Calculated properties

PrPdSn (space group P-62m, no. 189) by GGA-PBE (remark: 4f moments left out) => net spin moment 0.0 Bohr magnetons per atom
Co<sub>2</sub>(CO<sub>3</sub>)Br<sub>2</sub> (space group C2, no. 5) by r²SCAN+rVV10 => net spin moment 0.0 Bohr magnetons per atom
LaC<sub>4</sub> (space group Pbam, no. 55) by GGA-PBE => net spin moment 0.0 Bohr magnetons per atom
B<sub>3</sub>O<sub>4</sub>Cl (space group I4<sub>1</sub>, no. 80) by GGA-PBE => net spin moment 0.0 Bohr magnetons per atom
AuSbCl7 (space group C2) by r²SCAN+D4 => net spin moment 0.0 Bohr magnetons per atom
KNi<sub>2</sub>Sn<sub>2</sub> (space group I4/mmm, no. 139) by r²SCAN => net spin moment 0.0 Bohr magnetons per atom
bismuth chloride (space group Pnma, no. 62) by r²SCAN+D4 => net spin moment 0.0 Bohr magnetons per atom
Ta<sub>2</sub>ReB<sub>2</sub> (space group P4/mbm, no. 127) by r²SCAN => net spin moment 0.0 Bohr magnetons per atom